Computed values

With r2SCAN+rVV10, we obtain for the reaction N2H4(g) → NH2* + NH2* (dissociative adsorption; NH2 goes to the Al atom and NH2 to the N atom) at two top atoms that face each other across a trough (bare Al and bare N) on bare AlN(101̄0) (1.23 nm² supercell) a TS bond length of the new N-Al bond of 1.96 Å, a N–N separation in the transition state (bond formed in the reaction) of 2.03 Å, a N-N distance at the transition state (a bond that the reaction breaks) of 1.97 Å and a TS imaginary frequency (lower bound) of 362 1/cm.